Simulation summary

crystal  symmetry  case  method  result  observed
Mn2Pd4InSn  R-3m  spins alternating (10-10) planes  GGA-PBEsol  mass per unit volume 10.12 g/cm^3; mean nearest-neighbor separation 2.726 Å  -
TaSn2CrO8  Immm, orthorhombic  -  HSE  mass per unit volume 7.246 g/cm^3; mean nearest-neighbor separation 1.989 Å; unit cell dimension a 6.576 Å; b 6.673 Å; unit-cell parameter c 12.50 Å; average distance from the Cr site to its 6 nearest neighbors 2.009 Å  -
NiGe  C2/m, monoclinic  -  r²SCAN  mass per unit volume 8.052 g/cm^3; mean nearest-neighbor separation 2.333 Å; unit cell dimension a 8.070 Å; b 3.126 Å; unit-cell parameter c 5.833 Å; interaxial angle β in the conventional cell 132.6 deg  -
Ni3PdS4  P-43m, cubic  -  GGA-PBEsol  mass per unit volume 5.494 g/cm^3; mean nearest-neighbor separation 2.259 Å; unit cell dimension a 4.989 Å; average distance from the Pd site to its 10 nearest neighbors 2.448 Å  -
Sn3Ag3Cu4  P3m1, trigonal  -  r²SCAN  mass per unit volume 8.281 g/cm^3; mean nearest-neighbor separation 2.561 Å; unit cell dimension a 4.191 Å; unit-cell parameter c 12.31 Å; average distance from the Ag site to its 10 nearest neighbors 2.910 Å  -
Au2MnLi  Fm-3m, cubic  -  GGA-PBEsol  mass per unit volume 12.58 g/cm^3; mean nearest-neighbor separation 2.693 Å; unit cell dimension a 6.220 Å; average distance from the Li site to its 8 nearest neighbors 2.693 Å  -
ZnCu3Ca2  R-3m, rhombohedral  -  GGA-PBEsol  mass per unit volume 5.369 g/cm^3; mean nearest-neighbor separation 2.767 Å; unit cell dimension a 5.321 Å; unit-cell parameter c 12.72 Å; average distance from the Cu site to its 12 nearest neighbors 2.867 Å  -
VLi3O4  P2/c, monoclinic  -  HSE  mass per unit volume 3.357 g/cm^3; mean nearest-neighbor separation 1.857 Å; unit cell dimension a 5.002 Å; b 5.812 Å; unit-cell parameter c 4.883 Å; interaxial angle β in the conventional cell 108.9 deg  -
ordered Mg0.25Cd0.25Zn0.5Te  I-4m2, tetragonal  -  r²SCAN  mass per unit volume 6.320 g/cm^3; mean nearest-neighbor separation 2.852 Å; unit cell dimension a 5.907 Å; unit-cell parameter c 11.71 Å; average distance from the Te site to its 6 nearest neighbors 2.947 Å  -
SnCu3CdMg  P63mc, hexagonal  -  r²SCAN  mass per unit volume 7.619 g/cm^3; mean nearest-neighbor separation 2.654 Å; unit cell dimension a 5.158 Å; unit-cell parameter c 8.440 Å; average distance from the Sn site to its 6 nearest neighbors 2.624 Å  -
Fe6ReGe6  P6/mmm, hexagonal  -  r²SCAN  mass per unit volume 9.027 g/cm^3; mean nearest-neighbor separation 2.513 Å; unit cell dimension a 4.982 Å; unit-cell parameter c 8.191 Å; average distance from the Re site to its 20 nearest neighbors 3.055 Å  -
C6H6N2O4Se  Cc  -  HSE06+D3  mass per unit volume 2.045 g/cm^3; mean nearest-neighbor separation 1.210 Å; unit cell dimension a 7.484 Å; b 14.68 Å; unit-cell parameter c 7.381 Å; interaxial angle β in the conventional cell 93.84 deg  -
C6H5FN2  P-1, triclinic  at 4 gigapascals  HSE06+D3  mass per unit volume 1.722 g/cm^3; mean nearest-neighbor separation 1.124 Å; mean radius of the first coordination shell around the fluorine site 1.048 Å  -
BiCdLi  Cmcm, orthorhombic  -  r²SCAN+rVV10  mass per unit volume 7.606 g/cm^3; mean nearest-neighbor separation 2.946 Å; unit cell dimension a 3.149 Å; b 19.36 Å; unit-cell parameter c 4.702 Å; average distance from the Cd site to its 10 nearest neighbors 2.993 Å  -
Al2NiCe  Cmcm, orthorhombic  -  GGA-PBEsol  mass per unit volume 5.847 g/cm^3; mean nearest-neighbor separation 2.522 Å; unit cell dimension a 4.056 Å; b 10.38 Å; unit-cell parameter c 6.823 Å; average distance from the Ce site to its 13 nearest neighbors 3.170 Å  -
SiC  R-3m, rhombohedral  -  r²SCAN  mass per unit volume 3.043 g/cm^3; mean nearest-neighbor separation 1.761 Å; unit cell dimension a 3.083 Å; unit-cell parameter c 15.96 Å; average distance from the Si site to its 3 nearest neighbors 1.898 Å  SiC (alpha, P63mc): density = 3.15 g/cm³ (single crystal, whisker, from specific gravity)
BiZn4Se2Cl  I4/mmm, tetragonal  -  r²SCAN  mass per unit volume 6.736 g/cm^3; mean nearest-neighbor separation 2.703 Å; unit cell dimension a 5.488 Å; unit-cell parameter c 10.87 Å; average distance from the Zn site to its 6 nearest neighbors 2.735 Å  -
Nb3SbO8F4  Pmm2, orthorhombic  -  HSE  mass per unit volume 4.187 g/cm^3; mean nearest-neighbor separation 1.910 Å; unit cell dimension a 5.628 Å; b 7.557 Å; unit-cell parameter c 5.637 Å; average distance from the Sb site to its 6 nearest neighbors 1.936 Å  -
WCl6  P-31m, trigonal  -  r²SCAN+D3(BJ)  mass per unit volume 3.707 g/cm^3; mean nearest-neighbor separation 2.291 Å; unit cell dimension a 6.051 Å; unit-cell parameter c 5.602 Å; average distance from the W site to its 6 nearest neighbors 2.291 Å  WCl6 (rhombohedral, R-3): density = 3.52 g/cm³ (298 K)
LaAlGeN2O2  P3m1  -  GGA-PBEsol  mass per unit volume 4.913 g/cm^3; mean nearest-neighbor separation 1.893 Å; unit cell dimension a 3.629 Å; unit-cell parameter c 8.844 Å; average distance from the Al site to its 7 nearest neighbors 2.204 Å  -
TiSi2C3  P3m1, trigonal  -  r²SCAN+rVV10  mass per unit volume 3.662 g/cm^3; mean nearest-neighbor separation 1.839 Å; unit cell dimension a 2.782 Å; unit-cell parameter c 9.477 Å; average distance from the Ti site to its 7 nearest neighbors 2.676 Å  -
NbTaO  P4mm, tetragonal  -  r²SCAN+D3(BJ)  mass per unit volume 12.11 g/cm^3; mean nearest-neighbor separation 2.276 Å; unit cell dimension a 3.145 Å; unit-cell parameter c 8.035 Å; average distance from the O site to its 5 nearest neighbors 2.276 Å  -
Co5FeGe2  I4/mmm, tetragonal  -  GGA-PBEsol  mass per unit volume 9.214 g/cm^3; mean nearest-neighbor separation 2.430 Å; unit cell dimension a 4.019 Å; unit-cell parameter c 11.06 Å; average distance from the Ge site to its 8 nearest neighbors 2.429 Å  -
Sr4GeTeSe4  I4/m, tetragonal  -  r²SCAN  mass per unit volume 4.698 g/cm^3; mean nearest-neighbor separation 3.053 Å; unit cell dimension a 9.932 Å; unit-cell parameter c 6.210 Å; average distance from the Sr site to its 6 nearest neighbors 3.149 Å  -